Computed values

Crystal & Case & Method & Remark & Result \\
\hline
am-SiO2 with a surface OH concentration of 4.1 per nm² & surface O atom (bonded to Si, and to Hf of the adsorbate; 0.5 Å below the adsorbate-free surface's top heavy atom; one of 3 alike) beside the adsorbed product of the step O-H* + (O)2HfCl2* → (O)3HfCl* + HCl (earlier: HfCl4 binds at O-H and loses Cl as HCl, then the grafted group loses Cl as HCl to another O-H), adsorbate coverage of 0.69 per nm² & PBEsol ΔSCF on r²SCAN+rVV10 geometries & its lab check passed, but had no case like this; one small patch, and a learned potential made the glass; the surface is metastable, as it has a lower form; the product may have lower forms & O 1s core-electron binding energy (CEBE) from the adsorbate-free substrate's vacuum level on a scale anchored to one measured line 537.45 eV; ΔE_B(O 1s) relative to the substrate line -0.71 eV \\
Mo(110) (clean surface) & O atom (bonded to C and Hf) of intact adsorbed Hf(OMe)4, adsorbate coverage of 0.89 per nm² & RPBE ΔSCF on r²SCAN+rVV10 geometries & its lab check passed, but had no case like this; the hole is probably overscreened in this small cell & BE(O 1s) relative to the Fermi edge with single-line experimental calibration 531.53 eV \\
hydroxylated α-Al2O3(0001), with 15.3 bridging OH per nm² & surface O atom (bonded to H and 2 Al, and to Sn of the adsorbate; donating 2 H bonds to O; 0.1 Å above the adsorbate-free surface's top heavy atom) beside reacted SnF4 (split into F3HOSn (with OH from the slab, on O) and F (on Al)), coverage 0.73 per nm² & PBEsol ΔSCF on r²SCAN+rVV10 geometries & its lab check passed, but had no case like this; other products may be lower & O 1s core-electron binding energy (CEBE) from the adsorbate-free substrate's vacuum level on a scale anchored to one measured line 536.89 eV; ΔE_B(O 1s) relative to the substrate line 2.55 eV \\
2×1-reconstructed Si(100) slab with both atoms of every dimer singly H-terminated & O atom (in C2H4O2; bonded to C, and to Si of the surface) of reacted acetic acid (inserted into a surface Si-Si bond), adsorbate coverage of 0.85 per nm² & r²SCAN ΔSCF on r²SCAN+rVV10 geometries & other products may be lower & O 1s core-electron binding energy (CEBE) from the adsorbate-free substrate's vacuum level on a scale anchored to one measured line 536.41 eV \\
Ir(111) surface with a 1/4 ML (2×2) oxygen overlayer in fcc hollow sites & surface O atom (bonded to 3 Ir, and to Al of the adsorbate; 0.1 Å above the adsorbate-free surface's top heavy atom) beside intact adsorbed AlMe2Cl, adsorbate coverage of 0.98 per nm² & PBEsol ΔSCF on r²SCAN+rVV10 geometries & its lab check passed, but had no case like this; at best metastable, as a reacted form is lower & BE(O 1s) relative to the Fermi edge with single-line experimental calibration 530.80 eV \\
W(110) (clean surface) & O atom (in C2H4O; bonded to H and C, and to W of the surface) of reacted acetic acid (split into C2H4O (on W) and O (on W)), adsorbate coverage of 0.88 per nm² & r²SCAN ΔSCF on r²SCAN+rVV10 geometries & its lab check passed, but had no case like this; other products may be lower & BE(O 1s) relative to the Fermi edge with single-line experimental calibration 532.85 eV \\
m-ZrO2(010) with TiN(001) top and bottom electrodes and 5.5 additional O atoms per nm² & O atom (bonded to 1 Ti at 1.77 Å and 1 Zr at 1.99 Å with an angle of 143°; 3.9 Å from the defect's centre; 1.8 Å into the monoclinic ZrO2(010) from the electrode's outer plane) at Al on Zr's site (3.4 Å into the monoclinic ZrO2(010) from the electrode's outer plane) in a stack & LAK ΔSCF on r²SCAN geometries & atoms' shifts narrowly missed their lab check; one small model of the interface; includes a wider rearrangement of the stack; atoms move off their sites; the oxide's binding energies are probably too high & O 1s XPS peak position in binding energy (E_F = 0, calibrated to one measured peak) 529.63 eV \\
gaseous tetrakis(isocyanato)silane (Si(NCO)4) & O atom (bonded to C; one of 4 alike), isolated molecular species & HSE06 ΔSCF on r²SCAN+rVV10 geometries & - & vacuum-referenced O 1s core-level binding energy calibrated against one experimental peak 540.15 eV; O 1s BE shift from O with 2 bonded H neighbors in H2O vapor 0.25 eV \\